Simulation summary

At the HISS level, an O vacancy with added 2 H near the interface of Al2O3 on As-terminated GaAs(001) (1.8 Å into the amorphous Al2O3 from interface 1, the upper As-terminated (001) face of GaAs against Al2O3) (remark: one site in one model; one charge is only metastable; the passivant doesn't stay bonded at the defect; its depth differs with its charge; the same calculation in HSE06 missed its lab check) shows a transition level above valence band of GaAs (+2/0) of -1.26 eV and a transition level above valence band of GaAs (+1/0) of -3.17 eV.